## Cd2Hg4Se3Te3 (space group Cm), neutral Hg vacancy (next to 1 Se and 3 Te), 36-atom cell, from the pure elements
r2SCAN+D3(BJ) results
remark: doubtful: it includes the strain energy of another functional's geometry
ΔE_f: 1.92 eV

## BaSr2Cu (space group R3m, no. 160), Vac(Cu)^{0}, supercell size: 28 atoms, reference: pure elements
SOGGA11 results
remark: doubtful: it includes the strain energy of another functional's geometry
ΔE_f: -0.42 eV

## K2Sc2Bi2Se (space group I4/mmm), neutral Sc vacancy, 35-atom cell, from the pure elements
LDA results
remark: doubtful: it includes the strain energy of another functional's geometry
ΔE_f: 2.23 eV

## Ra2CaSeO6 (space group Fm-3m, no. 225), Vac(Ra)^{0}, supercell size: 40 atoms, reference: pure elements
PBEsol results
ΔE_f: 8.42 eV

## Ba2CuPoO6 (space group Fm-3m), neutral Po vacancy, 40-atom cell, from the pure elements
MS-B86bl results
remark: doubtful: it includes the strain energy of another functional's geometry
ΔE_f: 6.67 eV

## AgCuIn2Sn2S8 (space group Imm2, no. 44), Sn(S)^{0} (next to 1 Cu, 1 In and 2 Sn), supercell size: 28 atoms, reference: pure elements
SCAN+rVV10 results
remark: doubtful: it includes the strain energy of another functional's geometry
ΔE_f: 2.73 eV

## Ca8N4Se (space group I-4m2), neutral Se interstitial, 26-atom cell, from the pure elements
LDA results
remark: doubtful: it includes the strain energy of another functional's geometry
ΔE_f: -3.71 eV

## InGa5AlAs7 (space group R3m, no. 160), Vac(As)^{0} (site 5 of 7), supercell size: 42 atoms, reference: pure elements
r2SCAN results
remark: doubtful
ΔE_f: 2.05 eV